With rVV10, we obtain for a neutral tungsten-on-molybdenum antisite (W_Mo) (site 1 of 2) in ordered W0.25Mo0.75Se1.5Te0.5 in P-6m2 (supercell of 36 atoms) a calculated largest Eg near the Fermi energy of 0.536 eV and a calculated energy of the lowest unoccupied state relative to the highest occupied state of 0.536 eV.

Calculations on the neutral magnesium vacancy (V_Mg) in K2MgC2O6 in R-3m (supercell of 44 atoms) with LDA (remark: doubtful: the moment doesn't fit the electron count, so bands are partly filled on this k-mesh) yield a calculated largest Eg near the Fermi energy of 4.425 eV and a calculated energy of the lowest unoccupied state relative to the highest occupied state of 0.000 eV.